First-principles data

Q: What does r²SCAN give for a Sn₂Ni₂Sr₂N(010) slab (#12) (6.2 Å film)?
A: The density of states within about 0.2 eV of the Fermi level is 0.514 states/eV per atom.

Task: estimate the r2SCAN+SOC result for calcium iridate (CaIrO₃) (#63).
Answer: density of states within about 0.4 eV of the Fermi level 0.348 states/eV per atom, largest spin moment on one atom 0.503 μB and largest orbital moment on one atom, in size 0.032 μB

Q: What does BEEF-vdW give for a NiPd₃Fe₂(100) slab (#12) (3.9 Å film)?
A: The work function is 4.5 eV.

Task: estimate the r²SCAN result for a (001)-cut slab of AlCo₆Fe₅ (about 12 Å thick ({110} on the underlying cubic axes), with Ni for the outermost Co).
Answer: work function 4.9 eV

Q: What does GAM give for Y at the Sr position (YSr) (site 2 of 4) in Ca₃Sr₇ (#2) (1 in 21) (remark: doubtful: it includes the strain energy of another functional's geometry)?
A: The substitution energy is 0.7 eV.

Task: estimate the rev-vdW-DF2 result for Re at the Ta position (ReTa) (14-fold site) in Ta₂Se (#129) (1 in 16).
Answer: density of states within about 0.4 eV of the Fermi level 0.626 states/eV per atom

Task: estimate the r²SCAN result for a Co₄Ir₃(11-20) slab (#160) (6.6 Å film) (remark: doubtful).
Answer: surface energy 2.6 J/m2

Task: estimate the HSE result for an InZn₂Y₈(010) slab (#12) (7.7 Å film).
Answer: work function 3.2 eV